Computed values

r2SCAN+U gives Ni3Ca2O8 (space group No. 12) a B0 of 147 GPa.
r2SCAN meta-GGA predicts that V8Mo4Cr (space group C2/m) has a B0 of 223 GPa.